amorphous InGaZnO4, H atom (neighbours Ga at 1.67 Å (which has 4 O), In at 2.23 Å (5 O); nearest O at 2.58 and 2.61 Å) at an O vacancy holding one H (charge +1; as H on metal; the missing O was bonded to 1 In, 1 Ga and 1 Zn; nearest metals Ga at 2.0 Å, In at 2.3 Å, Zn at 2.5 Å, Ga at 2.8 Å and Ga at 3.2 Å)
functional: LAK on r2SCAN geometries
remark: such values missed their lab check, which had only other elements; a learned potential made the glass
NQCC C_Q for ²H: 0.058 MHz
asymmetry parameter η of the electric field gradient tensor: 0.13